DFT results

Formula & Symmetry & Case & Functional & Remark & Result & lab value \\
\hline
CaRbF3 & Pm-3m & - & DFT (PBE) & - & static dielectric constant ε$_{0}$ 16 & - \\
monoclinic Ga$_{2}$O$_{3}$(1 0 0) surface & - & 11.9 Å thick layer & HSE06@PBE & - & ionization potential (IP) 8.4 eV & - \\
nickel gold aluminum antimonide (Ni2AuAlSb2) & R3m & lead incorporated on the antimony sublattice (Pb_Sb) (4-fold site), 1 in every 8 substituted & PET-OMat-S (machine-learned potential) & - & substitution energy 0.8 eV & - \\
BaCr$_{2}$As$_{2}$ & I4/mmm, No. 139 & - & DFT (PBEsol) & not the ground state & magnetic moment per atom 0.7 μB per atom & - \\
ordered AlP$_{0.6}$As$_{0.4}$(11$\bar{2}$0) surface & R3m, No. 160 & 3.9 Å thick layer & DFT (PBEsol) & - & ionization potential (IP) 5.9 eV & - \\
AuCu3-type YIn$_{3}$ & - & neutral Y-on-In antisite, 32-atom host supercell, In-rich regime & DFT (PBE) & doubtful & E$_{f}$ 1.8 eV & - \\
Nb2Cd3Sb3P & R3m & - & DFT (PBEsol) & - & density of states within about 0.4 eV of the Fermi energy 0.625 states/eV per atom & - \\
HfTiV$_{2}$O$_{8}$ & Pm, No. 6 & - & DFT (PBE) & - & density of states within about 0.4 eV of the Fermi energy 0.209 states/eV per atom; degree of spin polarisation around E$_{F}$ 82.89 %; maximum spin magnetic moment on a single atom 1.025 μB; ΔH$_{mix}$ relative to TiVO$_{4}$ (Pmc21) and HfVO$_{4}$ (Pmc21) -0.825 meV per atom & - \\
CdZnSiO$_{4}$ & Imma, No. 74 & - & PBE+D3 & - & directional harmonic mean hole mass ⟨1/m$_{h}$*⟩⁻¹ 1.078 m_e & - \\
VMoN$_{2}$ & P$\bar{3}$m1, No. 164 & - & DFT (r2SCAN) & - & lattice constant a 2.805 Å; c lattice constant 5.469 Å & - \\
ordered Hf$_{0.5}$Zr$_{0.5}$(11$\bar{2}$0) surface & P$\bar{6}$m2, No. 187 & 9.7 Å thick layer & DFT (PBE) & - & specific surface energy 1.7 J/m2 & - \\
EuAg$_{3}$Au$_{2}$ & Cmmm, No. 65 & - & DFT (PBEsol) & - & average distance d$_{avg}$ from Ag to the 6 nearest atoms 2.784 Å & - \\
LaAlO$_{3}$(1 0 0) surface & I4/mcm, No. 140 & 10.8 Å thick layer & HSE06@PBE & - & calculated band gap 5.5 eV & bulk LaAlO3 (amorphous): band gap 5.6 eV \\
WMoGe$_{2}$Si$_{2}$ & Cmmm, No. 65 & neutral W vacancy, 36-atom simulation cell & DFT (PBE) & - & density of states within about 0.4 eV of the Fermi energy 0.171 states/eV per atom & - \\
Si$_{5}$C(1 0 0) surface & I$\bar{4}$m2, No. 119 & 5.3 Å thick hydrogen-passivated film & PBE+D3 & - & ionization potential (IP) 4.1 eV & - \\
Nb$_{3}$CN$_{2}$ & Amm2, No. 38 & neutral native C interstitial, 30-atom simulation cell & DFT (r2SCAN) & - & maximum displacement of a host atom from its unrelaxed position 0.193 Å & - \\